Calculated properties

TaNiSi in R-3m
functional: LDA
remark: doubtful: it includes the strain energy of another functional's geometry
formation energy: -0.23 eV per atom

InPd₂(0 1 0) surface in Pnma, 10.4-Å-thick slab
functional: MS-B86bl
N(E) within ~0.2 eV of EF: 0.411 states/eV per atom